Computed values

According to r²SCAN, rhombohedral SrSc(BO3)2 [#148] has an interband ε2 (3 eV) of 0.01 and an interband ε2 (5 eV) of 0.32.
According to r2SCAN+rVV10, Ag2MnAsSe4 [I-4] has an electrons per atom (filled shells, Ag 4d) of 9.8, a band centre from the Fermi level (filled shells, Ag 4d) of -3.73 eV, an electrons per atom (filled shells, Mn 3d) of 5.4, a band centre from the Fermi level (filled shells, Mn 3d) of -3.05 eV, an electrons per atom (filled shells, As 4s) of 1.8 and a band centre from the Fermi level (filled shells, As 4s) of -11.49 eV.